crystal, space group, case, functional, result
Na2CuO2, Immm, "(010) surface, 6.8 Å film", DFT-PBE, average distance from each atom to its closest neighbor 2.091 angstrom; separation of the film's two opposite outermost atomic planes 4.599 angstrom; shortest interatomic distance 1.972 angstrom
MnP-type NiSi (100), -, 7.8 Å thick, DFT-PBE, average distance from each atom to its closest neighbor 2.286 angstrom; separation of the film's two opposite outermost atomic planes 6.836 angstrom; shortest interatomic distance 2.250 angstrom
monoclinic WP2 (100), -, 7.4 Å thick, DFT-PBEsol, average distance from each atom to its closest neighbor 2.414 angstrom; separation of the film's two opposite outermost atomic planes 5.711 angstrom; shortest interatomic distance 2.266 angstrom
tetragonal GaPSe4 (100), #82, 9.0 Å thick, DFT-PBE, average distance from each atom to its closest neighbor 2.260 angstrom; separation of the film's two opposite outermost atomic planes 8.740 angstrom; shortest interatomic distance 2.088 angstrom
beta-PbF2 (111), -, 10.4 Å thick, DFT-PBE, average distance from each atom to its closest neighbor 2.515 angstrom; separation of the film's two opposite outermost atomic planes 8.251 angstrom; shortest interatomic distance 2.501 angstrom
tetragonal hafnium titanium oxide (HfTiO4), #119, "(100)-oriented surface, 7.8 Å thick", DFT-PBEsol, average distance from each atom to its closest neighbor 1.904 angstrom; separation of the film's two opposite outermost atomic planes 6.620 angstrom; shortest interatomic distance 1.760 angstrom
monoclinic Sn2S3Se, #11, "two-dimensional crystal, 2 layers thick", r2SCAN+D3(BJ), average distance from each atom to its closest neighbor 2.583 angstrom; height difference Δz between the highest and lowest atoms 9.361 angstrom; average interlayer distance d 6.075 angstrom
rhombohedral intermetallic PdFe (11-20), #166, 9.5 Å thick, DFT-PBE, average distance from each atom to its closest neighbor 2.583 angstrom; separation of the film's two opposite outermost atomic planes 8.147 angstrom; shortest interatomic distance 2.456 angstrom
hexagonal intermetallic LaYAl6 (11-20), #187, 9.6 Å thick, DFT-PBEsol, average distance from each atom to its closest neighbor 2.818 angstrom; separation of the film's two opposite outermost atomic planes 9.024 angstrom; shortest interatomic distance 2.706 angstrom
B2 RhAl (110), -, 4.2 Å thick, DFT-PBE, average distance from each atom to its closest neighbor 2.558 angstrom; separation of the film's two opposite outermost atomic planes 2.105 angstrom; shortest interatomic distance 2.558 angstrom
zinc-blende CdO (110), -, 3.6 Å thick, DFT-PBE, average distance from each atom to its closest neighbor 2.093 angstrom; separation of the film's two opposite outermost atomic planes 1.845 angstrom; shortest interatomic distance 2.093 angstrom
TaNb3N4, Imm2, "(100) surface, 4.4 Å film", DFT-PBEsol, average distance from each atom to its closest neighbor 2.025 angstrom; separation of the film's two opposite outermost atomic planes 2.930 angstrom; shortest interatomic distance 1.980 angstrom
monoclinic HfZrSe2Te2, #10, "two-dimensional crystal, 2 layers thick", rev-vdW-DF2, average distance from each atom to its closest neighbor 2.745 angstrom; height difference Δz between the highest and lowest atoms 10.27 angstrom; average interlayer distance d 6.537 angstrom
monoclinic copper tin sulfide (Cu2SnS3), #9, "(010)-oriented surface, 17.1 Å thick", DFT-PBEsol, average distance from each atom to its closest neighbor 2.287 angstrom; separation of the film's two opposite outermost atomic planes 15.65 angstrom; shortest interatomic distance 2.201 angstrom
Bi-I (0001), -, 7.7 Å thick, DFT (LDA), average distance from each atom to its closest neighbor 3.046 angstrom; separation of the film's two opposite outermost atomic planes 5.493 angstrom; shortest interatomic distance 3.046 angstrom
monoclinic intermetallic NiFe (100), #12, 16.4 Å thick, DFT-PBE, average distance from each atom to its closest neighbor 2.458 angstrom; separation of the film's two opposite outermost atomic planes 14.30 angstrom; shortest interatomic distance 2.446 angstrom